Computed values

crystal; symmetry; theory; electronic DOS in a window of about ±0.2 eV centered on the Fermi energy [states/eV per atom]
La4AuAg2Ga; #166; r²SCAN; 0.806